Calculated properties

gas-phase dissociative ionization e⁻ + PdCl2(PMe3) → PdCl(PMe3)⁺ + Cl + 2 e⁻
functional: ωB97M-V//ωB97X-D3(BJ)
remark: not checked against measurements
thermochemical reaction threshold ΔE(0 K): 10.43 eV

C2* on mixed Ru/Si-terminated RuSi(110) (CsCl structure)
functional: r2SCAN+rVV10//rev-vdW-DF2
remark: the same calculation in rev-vdW-DF2 missed its lab check
formation energy (reference species: CH4(g), H2(g)): 4.77 eV

clean anatase TiO2(101) surface, ordered monolayer of the carboxylic acid C5H10O2 (R-COOH → RCOO* + H*, R = butyl, H* on a surface anion), molecules packed at 2.58 per nm², 1 to a cell
functional: optB88-vdW on rev-vdW-DF2 geometries
remark: not checked against measurements
energy of reaction per attached molecule starting from the unfunctionalised substrate and the gas (negative if downhill): -1.84 eV

rhodium (space group Fm-3m, cubic), point defect Cd_Rh
functional: DFT (r2SCAN)
Ω_rel (supercell size: 216 sites): 5.0 Å^3
distance from the point-defect atom to the closest rhodium atom: 2.74 angstrom
Bader charge of the Cd defect atom: 0.46 e

Si(100)-(2×1), with one H on each dimer atom, reaction Si-H* + Mo(MeCp)(CO)2(NO) → Si-Mo(CO)2(NO)* + MeCpH (Mo(MeCp)(CO)2(NO) = dicarbonyl(methylcyclopentadienyl)(nitrosyl)molybdenum), 1.18 nm² cell, gas at 10 Pa
functional: transition-state theory on ωB97M-V//r2SCAN+rVV10
remark: r2SCAN+rVV10 missed its lab check on sticking probabilities; with estimated vibrations
log10 of the net rate per site in s⁻¹ at 150 °C, ignoring competing reactions: -23.2
log10 of the net rate per site in s⁻¹ at 250 °C, ignoring competing reactions: -19.0
log10 of the net rate per site in s⁻¹ at 350 °C, ignoring competing reactions: -16.1
log10 of the net rate per site in s⁻¹ at 450 °C, ignoring competing reactions: -14.0

intermediate in the aqueous cleavage of the As-O bond of As(OH)2-OAs(OH)2 (a cluster model of the native oxide of a III-V compound of As) by OH⁻, 3 further explicit waters, etchant at 1 mol/L, associative path; at this point: adduct
functional: ωB97M-V/SMD//B3LYP-D4
Wiberg bond index of the As–O bond to the leaving group: 0.48
IAO partial charge of the central As: 1.30 e
leaving-oxygen IAO charge: -0.93 e

elementary step *SiH4 → *SiH3 + *H on the Ni/Si-terminated (010) facet of NiSi in the cell setting with b < a < c
functional: r2SCAN+rVV10//rev-vdW-DF2
remark: the same calculation in rev-vdW-DF2 missed its lab check
energy barrier for the surface reaction from the adsorbed initial state: 0.18 eV
saddle-point energy with respect to the gaseous reactant: -0.80 eV

monoclinic HfO2 (space group P21/c), interstitial W, charge +1, spin 1/2, about C1 symmetry, nucleus: Hf with 7 O at 2.07 to 2.31 Å and 1 W at 2.59 Å, 2.59 Å from the atom with the most spin
functional: hybrid DFT (HSE06)
net unpaired spin inside the atomic Voronoi polyhedron: 0.010 electrons
integrated d spin density inside the atomic PAW sphere: 0.003 electrons

Ta_W in free-standing monolayer 2H-WSe2
functional: dielectric-dependent range-separated hybrid r2SCAN
remark: depends on the cell's size; a charge is only barely stable; such values missed their lab check
transition level ε(+/0) measured from the VBM: 0.08 eV
transition level ε(+/0) measured down from the CBM: 2.50 eV
(+1/0) charge transition level relative to the vacuum level: -5.69 eV

CH3N(C)CH3* → CH3N(C)CH2* + H* on Cu(111)
functional: RPBE//rev-vdW-DF2
energy barrier for the surface reaction from the adsorbed initial state: 1.88 eV

aluminum nitride (space group P63mc, hexagonal), ordered alloy with Ga on 1 of 4 Al sites, wurtzite-type, uncharged Al3GaN4 cell in space group P3m1 with full (0001) monolayers of Ga, [0001] tensile loading with all other stresses relaxed to zero
functional: DFT (r2SCAN)
E_strain at tensile strain ε = 15%: 238.3 meV/atom
E_strain at tensile strain ε = 16.2%: 270.8 meV/atom
E_strain at tensile strain ε = 17.5%: 302.5 meV/atom

P substituting for Co at the Σ9 (221)[1-10] symmetric tilt grain boundary in fluorite CoSi2, Co-site substitution, d = 1.4 Å from the GB plane, GB area per solute 1.27 nm²
functional: DFT (r2SCAN)
remark: not checked against measurements
solute binding energy relative to a substitutional site in bulk CoSi2, negative if bound: 0.33 eV

wurtzite zinc oxide (space group P63mc, hexagonal), point defect Bi_Zn, charge state +1, free-carrier scattering neglected, defect concentration 1 × 10²⁰ cm⁻³
functional: HSE06 (partly with r2SCAN force constants) + T-matrix and Boltzmann transport
remark: the same calculation in r2SCAN missed its lab check on dopants that give free carriers; the longest shear waves are probably too slow
average phonon-defect scattering rate at 0.5 THz due to the mass difference only: 0.057 ns⁻¹
average phonon-defect scattering rate at 1 THz due to the mass difference only: 1.1 ns⁻¹

one Ni atom on free-standing monolayer h-BN with a single B vacancy whose 3 rim atoms are replaced by O
functional: RPBE on r2SCAN+rVV10 geometries
remark: not checked against measurements; an electronic state is unsure; assumes that the spin changes freely
Eb for penetration through the sheet, from the landing site: 0.94 eV

S at the symmetric [1-100] tilt grain boundary with (11-21) boundary plane in hcp Ru, Ru-site substitution at the loosest site, GB area per solute 0.84 nm²
functional: DFT (r2SCAN)
remark: this method missed its lab check
segregation energy ΔE_seg from a bulk Ru substitutional site (negative if bound): -1.40 eV

amorphous oxide with a metal composition of In:Ga:Zn = 1:1:4, Zn atom (bonded to 4 O at 1.93 to 2.14 Å), quenched structure 1, no defects
functional: r2SCAN with semicore states
remark: such values missed their lab check; a learned potential made the glass
QCC C_Q for Zn-67: 34.6 MHz

gas-phase dissociative electron attachment e⁻ + Hf(CF3)(OMe)3 → Hf(OMe)3⁻ + CF3
functional: B2GP-PLYP-D3(BJ)//ωB97X-D3(BJ)
remark: not checked against measurements
thermochemical reaction threshold ΔE(0 K): 3.15 eV

the reaction SiH4* + I* → SiH3* + HI* on Si-terminated tetragonal MoSi2(112)
functional: RPBE//rev-vdW-DF2
remark: not checked against measurements
ΔrE for separately adsorbed species: 0.73 eV

fluorosilicate glass (SiOF) with 7% F (modelled as Si36F8O68), one HCl molecule, at one cell's lowest site, centred 2.9 Å from the nearest atom of the undisturbed glass, closest contact H to F 2.32 Å
functional: PBE0-D3(BJ) on r2SCAN+rVV10 geometries
remark: not checked against measurements; the glass is a bond-switching model
binding energy of the dissolved species in the host (free gas as zero, negative if bound): -0.38 eV

perovskite SrTiO3 with 1 La for Sr and 1 Al for Ti in 4 formula units, lowest arrangement found, (001) film clamped to the lattice of SrMoO3, space group P1, pseudocubic axes a ≤ b, single domain at 0 K and fixed strain
functional: DFT (PBEsol)
remark: the same calculation in r2SCAN+rVV10 missed its lab check; for one orientation of the dopants; the cell is polar, so this may be a frozen ferroelectric's response; omits the quantum motion that keeps real SrTiO3 non-polar
effective out-of-plane k value over ±1 MV/cm: 52.4
out-of-plane induced polarization at 1 MV/cm (stiffer sense): 4.47 μC cm⁻²
electrostatic energy density stored at 1 MV/cm in the dielectrically stiffer direction along the film normal: 2.21 J/cm³

rutile niobium dioxide, r2SCAN-optimized geometry
functional: r2SCAN + spin-orbit coupling + Boltzmann transport with a constant mean free path
remark: not checked against measurements; the lattice has imaginary phonons at 295 K in one or more functionals
three-axis-averaged transverse orbital Δρ/ρ(0) at Bℓ = 100 T nm (ℓ the mean free path): 0.47 %
three-axis-averaged transverse orbital Δρ/ρ(0) at Bℓ = 1000 T nm (ℓ the mean free path): 19 %
longitudinal orbital MR (three-axis average, field × mean free path = 100 T nm): 0.14 %
longitudinal orbital MR (three-axis average, field × mean free path = 1000 T nm): 6.8 %

trigonal tellurium, point defect Cl_i
functional: hybrid DFT (HSE06)
minimum Cl–Te interatomic distance in charge state +1: 2.56 angstrom
minimum Cl–Te interatomic distance in charge state -1: 2.87 angstrom

wurtzite-type ZnO with beryllium substituted on 41.7% of the cation sites, unstressed single-domain crystal, disorder represented by a single Zn28Be20O48 quasirandom cell
functional: DFT (r2SCAN)
remark: not checked against measurements
piezoelectric stress constant e33: 0.75 C/m²
piezoelectric stress constant e31: -0.50 C/m²
piezoelectric stress constant e15: -0.32 C/m²
thin-film piezoelectric stress constant e31,f (clamped): -0.81 C/m²

amorphous Si3N4 with areal densities of 4.3 × 10¹⁴ NH2/cm² and 4.3 × 10¹⁴ NH/cm², Cl atom (bonded to Si; accepting 2 H bonds from N; one of 2 alike) of intact adsorbed SiCl4, coverage = 0.86/nm2
functional: r2SCAN ΔSCF on r2SCAN+rVV10 geometries
remark: its lab check passed, but had no case like this; one small patch, and a learned potential made the glass; the surface is metastable, as it has a lower form; a bond of the surface opens
Cl 2p3/2 binding energy (referenced to the vacuum level of the adsorbate-free surface, calibrated to one measured line): 201.97 eV